Calculated properties

formula  space group  case  method  result
CoNiGe  P-62m  (10-10) surface, 5.7 Å film  DFT-HSE06  density of states within about 0.2 eV of the Fermi energy 0.230 states/eV per atom; spin polarisation of the electronic states near the Fermi level 35.99 %; maximum site-projected spin moment 1.916 μ_B
InAl8(001)  I4/mmm  4.0 Å slab  PET-OMat-S (machine-learned potential)  surface energy 0.78 J m⁻²